Computed values

compound & symmetry & case & method & remark & result \\
\hline
Ni$_3$VSe$_4$ & P-42m, No. 111 & +2% equibiaxial strain in (001) & optB88-vdW & - & density of states within about 0.2 eV of the Fermi level 1.069 states/eV per atom \\
PbNi$_9$Fe$_2$ & P4/mmm, No. 123 & - & DFT (PBEsol) & - & transverse speed of sound in a polycrystal 2.879 km/s; elastic Debye temperature 425.1 K \\
FeTa$_3$ & Pm-3n, No. 223 & - & hybrid DFT (HSE06) & - & bulk modulus 236 GPa \\
ZnCd$_5$S$_3$Se$_3$ & P3m1, No. 156 & -0.75% equibiaxial strain in (10-10) & DFT (r2SCAN) & - & hole mass (harmonic mean over directions) 0.343 m_e; energy relative to the unstrained cell 0.884 meV/atom; mean in-plane stress, positive in tension -0.609 GPa \\
ordered Mg$_{0.25}$Cd$_{0.25}$Zn$_{0.25}$Hg$_{0.25}$Te & Pmm2, No. 25 & - & DFT (PBEsol) & - & density 5.829 g/cm³; mean distance to the nearest neighbour 2.744 Å; lattice constant a 4.501 Å; lattice constant b 4.514 Å; lattice constant c 12.80 Å; mean distance from the Te site to its 4 nearest neighbours 2.765 Å \\
Tl2MnSiTe4 & I-42m & - & r2SCAN+rVV10 & - & volume 30.8 Å³/atom \\
CsMg3CdP3 & Pmm2 & - & MACE-MPA-0 (machine-learned potential) & - & bulk modulus 28 GPa \\
ordered Hf$_{0.8}$Zr$_{0.2}$S$_2$ & C2/m, No. 12 & sheared by +3% between the [010] and [001] axes & GW (G0W0 from PBEsol) & - & computed smallest direct gap 1.829 eV \\
C$_6$H$_5$ClN$_2$ & P-1, No. 2 & at a pressure of 6 GPa & HSE06+D3(BJ) & - & computed band gap 3.18 eV \\
AlB6As7 & R3 & - & PET-OMat-S (machine-learned potential) & - & elastic constant C44 84.72 GPa; Poisson's ratio (Hill average) 0.179; Vickers hardness (empirical estimate) 14.11 GPa; longitudinal speed of sound in a polycrystal 7.049 km/s; transverse speed of sound in a polycrystal 4.410 km/s; elastic Debye temperature 583.7 K \\
C$_8$H$_7$BrO$_2$Ru & P-1, No. 2 & - & HSE06+D3(BJ) & - & computed band gap 3.83 eV \\
HgPbSe$_2$ & I-42d, No. 122 & - & DFT (r2SCAN) & without LO-TO splitting & top optical phonon 161 cm-1 \\
ordered Cs$_{0.5}$Rb$_{0.5}$LaO$_2$ & P-6m2, No. 187 & ε_[1-100] = -3%, uniaxial & rMGGAC & - & onset of strong absorption (10 per μm) 4.869 eV; reflectance at 589 nm 10.42 %; refractive index at 589 nm 1.954; extinction coefficient at 589 nm 0.000; refractive index at 193 nm 2.322; extinction coefficient at 193 nm 0.710 \\
NbMoCu3Al3 & Pmm2 & +2.4% uniaxial strain along [001] & DFT (r2SCAN) & - & computed band gap 0.00 eV \\
CrPt2Cd & P4/mmm & - & DFT-LDA & doubtful: it includes the strain energy of another functional's geometry & energy of formation -0.20 eV/atom \\
wurtzite aluminum phosphide & P6$_3$mc, No. 186 & -2.25% equibiaxial strain in (0001) & DFT (PBEsol) & - & volume 19.8 Å³/atom \\
BiSn$_4$Ga$_2$As & Aem2, No. 39 & +3.6% equibiaxial strain in (001) & r2SCAN+SOC & - & density of states within about 0.4 eV of the Fermi level 0.141 states/eV per atom \\
AgLuSSe & C2/m, No. 12 & - & PET-OMat-S+D3(BJ) (machine-learned potential) & - & energy of formation -1.29 eV/atom \\
Al$_4$Cu$_2$Fe & R3m, No. 160 & R3m ordering, 75% unlike pairs & DFT (r2SCAN) & - & volume 13.6 Å³/atom \\
TiZrHfN$_3$ & P2/m, No. 10 & - & PET-MAD-S 1.6 (machine-learned potential) & - & bulk modulus 224 GPa \\
GeSbTe$_3$ & R3m, No. 160 & (0001)-plane biaxial strain: +4.5%, cell clamped out of plane & vdW-DF2 & - & density of states within about 0.2 eV of the Fermi level 0.748 states/eV per atom \\
Mn2IrRh2PtAl2 & P-4m2 & - & SevenNet-0 (machine-learned potential) & - & energy of formation -0.69 eV/atom \\
CeFeGe2 & Cmcm & - & HISS & doubtful: the average over energy may be far from the value at the Fermi level itself, and can even change the other way & density of states within about 0.2 eV of the Fermi level 0.648 states/eV per atom \\
ZnRuBa$_2$O$_6$ & Fm-3m, No. 225 & - & PBEsol+SOC & not the ground state & density of states within about 0.2 eV of the Fermi level 0.524 states/eV per atom; largest spin moment on one atom 1.180 μB; largest orbital moment on one atom, in size 0.058 μB \\